DFT results

formula; system; theory; remark; result
a-InGaZnO4 model prepared by cooling at 3 K/ps; "O atom (bonded to 2 In and 1 Zn; 2.15 Å from the defect) at interstitial H (charge +1; as a hydroxyl; nearest metals Zn at 2.4 Å, Zn at 2.5 Å, In at 2.6 Å, In at 2.8 Å and Ga at 3.3 Å)"; LAK on r2SCAN geometries; "such values missed their lab check; a learned potential made the glass"; ¹⁷O quadrupole coupling constant (C_Q) 5.59 MHz
β-Si3N4(0001) covered with NH2 (6.0 nm⁻²) and NH (6.0 nm⁻²); "band of the symmetric N-H stretch of NH2 bonded to Mo (one mode per cell) at the reacting site after the step N-MoCl4* + NH3 → N-MoCl3(NH2)* + HCl (earlier: MoCl5 binds at N-H and loses Cl as HCl; one surface proton had also moved), slab model with a cell area of 1.5 nm²"; r2SCAN+rVV10; "not checked against measurements; the product may have lower forms"; I_IR per cell (E ⊥ surface) 3.9 km/mol
decomposition of chemisorbed or physisorbed HCHO to surface-bound CH2 and O on Al/Sc-terminated Al3Sc(111); -; rev-vdW-DF2; not checked against measurements; reaction energy with each species adsorbed separately -1.94 eV
reaction 2 TiSi2(s) + TiF4(g) → 3 TiSi(s) + SiF4(g); -; rev-vdW-DF2; this method missed its lab check, putting depositions too far uphill; "ZPE-uncorrected reaction energy (electronic energies only) -0.56 eV; thermodynamic driving force as ΔG of reaction at 200 °C, each gas at 1 bar -0.35 eV; thermodynamic driving force as ΔG of reaction at 300 °C, each gas at 1 bar -0.31 eV; thermodynamic driving force as ΔG of reaction at 400 °C, each gas at 1 bar -0.28 eV"